First-principles data

[r2SCAN-L] TaWGeSi3 (#99), ε_biax = +1.6% in the (100) plane: calculated Eg = 0.00 eV
[EV93] NaBHfO4 (#82): calculated Eg = 4.83 eV
[HISS] FeCoNi2 (P4/mmm), +2% biaxial strain in the (001) plane (remark: doubtful: it relaxed to a cell whose proportions differ from the given one's by over 8%): calculated Eg = 0.00 eV
[GGA-PBEsol] Ni9Cu2Ag (#12) (remark: doubtful: it relaxed to a cell whose proportions differ from the given one's by over 8%): calculated Eg = 0.00 eV
[DFT-LDA] Ni2PdSn (#139), constrained to the Ni2AuSn lattice: calculated Eg = 0.00 eV
[HSE06 hybrid DFT] W3VCN (#44): calculated Eg = 0.00 eV
[revM11] InB5P6 (#146): calculated Eg = 5.95 eV
[HSE06 hybrid DFT] chalcopyrite copper indium selenide: calculated Eg = 0.84 eV [measured: band gap 1.02 eV (chalcopyrite, approximate)]
[TPSSh] Ag3SbS2TeSe (#1): calculated Eg = 0.53 eV
[HSE06 hybrid DFT] ordered Lu2S2Te0.5Se0.5 (#12): calculated Eg = 2.55 eV
[CAM-B3LYP] θ-aluminum(III) oxide (#12), ε_biax = +2% in the (001) plane: calculated Eg = 9.73 eV [measured: unstrained Al2O3 (θ, C2/m): band gap 7.4 eV]
[HSE06 hybrid DFT] TaNbMo10 (C2/m): calculated Eg = 0.00 eV